With r2SCAN+rVV10//rev-vdW-DF2, we obtain for CHC(O)O(ads) on Ru(10-11) (remark: the same calculation in rev-vdW-DF2 missed its lab check) a formation energy w.r.t. CH4(g) + H2O(g) + H2(g) of 2.32 eV.